Calculated properties

Q: What does r2SCAN give for PtAsTe (space group Pmn21)?
A: The lowest ω_opt(Γ) (< 0 if imaginary) is 69.76 cm-1.

Q: What does MACE-MPA-0 (machine-learned potential) give for InGa6P7 (space group Imm2)?
A: The lowest ω_opt(Γ) (< 0 if imaginary) is 57.99 cm-1.

Q: What does HSE06+D3(BJ) give for β-gold monoselenide (uniaxial [001] strain of +1.5%)?
A: The lowest ω_opt(Γ) (< 0 if imaginary) is 55.96 cm-1.

Task: estimate the PBEsol result for CsRbY2Se4 (space group P-6m2).
Answer: lowest ω_opt(Γ) (< 0 if imaginary) 36.37 cm-1, relative permittivity ε_r (electronic contribution, averaged over directions) 5.747, κ_l,avg (300 K) 2.379 W/m·K, lattice thermal conductivity perpendicular to the c axis at 300 K 2.954 W/m·K, phonon thermal conductivity along the c-axis at 300 K 1.229 W/m·K and orientation-averaged phonon thermal conductivity at 300 K for isotopically pure material 2.397 W/m·K

Task: estimate the PBEsol result for MoPd6Zn (space group P4/mmm).
Answer: lowest ω_opt(Γ) (< 0 if imaginary) 108.6 cm-1

Task: estimate the PBEsol result for Mg3CdO4 (space group Pmmm) (-0.75% uniaxial strain along [100]).
Answer: lowest ω_opt(Γ) (< 0 if imaginary) 120.5 cm-1, relative permittivity ε_r (electronic contribution, averaged over directions) 3.967 and zero-frequency electronic refractive index (directional average) 1.992

Q: What does PBEsol give for In4GaN2Sb3 (space group R3m)?
A: The lowest ω_opt(Γ) (< 0 if imaginary) is 20.94 cm-1.

Task: estimate the r2SCAN result for chromium phosphide (CrP) (space group I4_1md) (in the VP lattice) (remark: doubtful).
Answer: lowest ω_opt(Γ) (< 0 if imaginary) 198.3 cm-1

Task: estimate the PBEsol result for RbLiSnCl6 (space group P312) (biaxially strained by -1.6% in the (0001) plane).
Answer: lowest ω_opt(Γ) (< 0 if imaginary) 50.14 cm-1

Q: What does HSE06 give for MoGeO2 (space group R-3m) (-3% uniaxial strain along [11-20], other dimensions held)?
A: The lowest ω_opt(Γ) (< 0 if imaginary) is 81.91 cm-1.

Q: What does MEAM (force field) give for B19 VPt (space group Pmma) (+1.6% uniaxial deformation along [010], cell otherwise fixed)?
A: The lowest ω_opt(Γ) (< 0 if imaginary) is 81.22 cm-1.

Task: estimate the r2SCAN result for yttrium(III) selenide (Y2Se3) (space group C2/m) (biaxially strained by -3% in the (001) plane).
Answer: lowest ω_opt(Γ) (< 0 if imaginary) 79.49 cm-1